* monoclinic HfS4Sn (space group P2/m), ε_biax = +3% in the (100) plane: optB88-vdW (remark: without LO-TO splitting) highest phonon wavenumber at q = 0 (without LO–TO splitting) 303 cm⁻¹
* MoSeTe, two-dimensional crystal, in-plane uniaxial ε = +1.5%, ⊥ shortest lattice translation, other dimensions kept constant: HSE06@PBE theoretical smallest direct gap 1.642 eV
* trigonal Ag8AlCu7 (space group P3m1): PET-OMat-S (machine-learned potential) minimum optical phonon frequency ω_min at the Γ point (imaginary modes negative) 15.95 cm⁻¹
* orthorhombic AuGdSi2 (space group Immm): PBE+U largest local spin magnetic moment μ_spin 6.920 Bohr magnetons
* cubic LaAlO3 (space group Pm-3m), +1.5% biaxial strain in the (001) plane: GW (G0W0@PBE) theoretical smallest direct gap 4.734 eV; vs observed: unstrained LaAlO3 (perovskite, R-3c): band gap = 5.6 eV
* tetragonal ordered Ba0.5Sr0.5HfO3 (space group P4/mmm), P4/mmm configuration, 67% heteroatomic pairs: MACE-MPA-0 (machine-learned potential) cell volume per atom 14.5 Å^3/atom
* WMoO4 (space group P-3m1): PBE+D3(BJ) effective mass of electrons 0.65 m_e
* C15b HfNi5: DFT (PBE) formation energy from the elements -0.35 eV/atom
* tetragonal Au2CaSe4Zr (space group I-4m2): DFT (PBE) density of states N(E) averaged over approximately EF ± 0.2 eV 0.295 states/eV per atom
* monoclinic Si (elemental silicon) (space group C2/m), +1.6% (001) biaxial strain, out-of-plane dimension fixed: DFT (PBEsol) mean distance to the closest neighbouring atom 2.357 Å, shortest bond length from Si to its first coordination sphere 2.329 Å, longest Si–neighbour distance in the first coordination sphere 2.435 Å
* cubic ordered SrTe0.75Se0.25 (space group Pm-3m): DFT (PBE) theoretical smallest direct gap 1.853 eV
* monoclinic Re2TaTi (space group P2/m), ε_biax = -0.5% in the (001) plane: DFT (PBE) cell volume per atom 15.7 Å^3/atom